With r2SCAN + SOC, we obtain for Y2CaGe4O12 (Cmme) a valence-band spin splitting of 0.00 meV, a spin-splitting coefficient αVB of 0.00 eV Å, a spin splitting of the conduction band of 0.00 meV and a conduction band spin splitting parameter αc of 0.00 eV Å.